Crystal	Method	Remark	Result
gas-phase reaction Ti(NMe2)4(NH3) → Ti(NMe2)4 + NH3	PBE0-D3(BJ)	a ligand is only loosely held	d_reactant(Ti-N), leaving ligand 3.786 Å; total bond order to the leaving ligand (Wiberg-Mayer analysis) 0.00; q_Bader(LG), reactant (LG = leaving group) -0.01 e; bond snapping energy (electronic, unrelaxed fragments) 23 kJ mol⁻¹
the gas-phase reaction Ti(NH2)(NMe2)3 → Ti(NMe2)3 + NH2	PBE0-D3(BJ)	-	d_reactant(Ti-N), leaving ligand 1.921 Å; total bond order to the leaving ligand (Wiberg-Mayer analysis) 0.94; inverse compliance constant of the breaking bond 284 N/m; q_Bader(LG), reactant (LG = leaving group) -0.59 e; bond snapping energy (electronic, unrelaxed fragments) 410 kJ mol⁻¹